Calculated properties

crystal	system	theory	remark	quadrupole coupling C_Q of ¹¹⁵In [MHz]
amorphous InGaZnO4 with a low mass density of 4.75 g cm⁻³	In atom (bonded to 5 O at 2.13 to 2.16 Å), pristine, quenched model 5	LAK on r²SCAN geometries	such values missed their lab check, which had only other elements; a learned potential made the glass	214